{"compound": "Ca2SnO4", "space_group": "Pbam", "system": "+1.5% biaxial strain parallel to (001)", "method": "r2SCAN", "energy relative to the unstrained cell [meV/atom]": 4.813, "mean in-plane stress, positive in tension [GPa]": 3.872}
{"compound": "InAlB2N4", "space_group": "Pm", "system": "-2.25% uniaxial strain along [001]", "method": "MS1", "energy relative to the unstrained cell [meV/atom]": 5.889, "uniaxial stress, positive in tension [GPa]": -9.050}
{"compound": "cubic BAs", "space_group": "F-43m", "system": "-2% axial strain in the [001] direction", "method": "PBEsol", "energy relative to the unstrained cell [meV/atom]": 4.260, "uniaxial stress, positive in tension [GPa]": -4.883}
{"compound": "In3GaAs4", "space_group": "P-4m2", "system": "+0.75% biaxial strain parallel to (110)", "method": "PBEsol", "energy relative to the unstrained cell [meV/atom]": 0.648, "mean in-plane stress, positive in tension [GPa]": 0.549}